Computed values

Within the learned potential PET-MAD, at its own relaxed structure and not DFT's, Sr3Y2Se8 (No. 2) is found to have a volume in a learned potential, at its own relaxed structure of 33.20 Å³ per atom, a formation energy in a learned potential, at its own relaxed structures of -1.863 eV per atom and an energy above rivals in a learned potential, at its own relaxed structures of 107 meV per atom.
GaO (No. 58) was studied in the learned potential PET-MAD, at its own relaxed structure and not DFT's, where its volume in a learned potential, at its own relaxed structure equals 14.66 Å³ per atom, its formation energy in a learned potential, at its own relaxed structures equals -1.707 eV per atom and its energy above rivals in a learned potential, at its own relaxed structures equals 38 meV per atom.
Within the learned potential PET-MAD, at its own relaxed structure and not DFT's, Ba2SnGeO6 (Pnma) is found to have a volume in a learned potential, at its own relaxed structure of 16.08 Å³ per atom, a formation energy in a learned potential, at its own relaxed structures of -2.457 eV per atom and an energy above rivals in a learned potential, at its own relaxed structures of 40 meV per atom.
Within the learned potential PET-MAD, at its own relaxed structure and not DFT's, La2ZnO4 (I4/mmm) is found to have a volume in a learned potential, at its own relaxed structure of 14.52 Å³ per atom, a formation energy in a learned potential, at its own relaxed structures of -3.052 eV per atom and an energy above rivals in a learned potential, at its own relaxed structures of 57 meV per atom.
Within the learned potential PET-MAD, at its own relaxed structure and not DFT's, Ba2C3 (No. 71) is found to have a volume in a learned potential, at its own relaxed structure of 23.12 Å³ per atom, a formation energy in a learned potential, at its own relaxed structures of -0.170 eV per atom and an energy above rivals in a learned potential, at its own relaxed structures of -59 meV per atom.
ZrSi2N4 (P4122) was studied in the learned potential PET-MAD, at its own relaxed structure and not DFT's, where its volume in a learned potential, at its own relaxed structure equals 10.04 Å³ per atom, its formation energy in a learned potential, at its own relaxed structures equals -1.044 eV per atom and its energy above rivals in a learned potential, at its own relaxed structures equals 411 meV per atom.
Sc2SnS4 (No. 12) was studied in the learned potential PET-MAD, at its own relaxed structure and not DFT's, where its volume in a learned potential, at its own relaxed structure equals 23.48 Å³ per atom, its formation energy in a learned potential, at its own relaxed structures equals -1.687 eV per atom and its energy above rivals in a learned potential, at its own relaxed structures equals 25 meV per atom.
Within the learned potential PET-OMATPES, at its own relaxed structure and not DFT's, CaNiN2 (P1) is found to have a volume in a learned potential, at its own relaxed structure of 17.29 Å³ per atom, a formation energy in a learned potential, at its own relaxed structures of -0.351 eV per atom and an energy above rivals in a learned potential, at its own relaxed structures of 203 meV per atom.